First-principles data

With vdW-DF-cx, we obtain for zirconium replacing lead in α-lead monoxide (1 in 16) a calculated widest DOS gap near the Fermi level EF of 1.425 eV and a calculated E_gap (HOMO-LUMO) of 0.000 eV. When undoped PbO (tetragonal, P4/nmm) is measured, the band gap is 1.9 eV (indirect).

Calculations on tetragonal ZnAgY₄ (P4/mmm) with r2SCAN+rVV10 (remark: doubtful: it includes the strain energy of another functional's geometry) yield a formation enthalpy of -0.2 eV per atom.

Calculations on tetragonal WTa₂ (001) (I4/mmm) (9.8 Å film) with mBEEF (remark: doubtful: it includes the strain energy of another functional's geometry) yield a specific surface energy of 2.8 J/m².

With HSE06, we obtain for tetragonal Al₄Mo₂Sc (I4/mmm) a density of states within about 0.4 eV of the Fermi energy of 0.356 states/eV per atom, an arithmetic mean of the Voigt and Reuss shear moduli of 97.52 GPa, a Young's modulus (Voigt–Reuss–Hill average) of 240.0 GPa, a C11 of 264.1 GPa, a C12 of 107.6 GPa and a C13 of 60.93 GPa.

With r2SCAN, we obtain for the (100) surface of CdZn4SeTe4 (Imm2) (8.6 Å film) an E_vac − E_CBM of 3.4 eV.

With PBEsol, we obtain for Au3Al2 (Pnma) (remark: without LO-TO splitting) a highest Γ-point phonon frequency of 328 1/cm.

Calculations on tetragonal SnMg₃Se₄ (100) (I4̄2m) (15.4 Å film) with r2SCAN yield an average nearest-neighbor distance of 2.553 angstrom, a geometric slab thickness excluding atomic radii of 14.96 angstrom and a shortest interatomic distance of 2.397 angstrom.

Calculations on Mg6PSe5 (Cm) (close pair) with PET-OMat-S (machine-learned potential) yield a pair association energy (negative favors association) of -0.542 eV.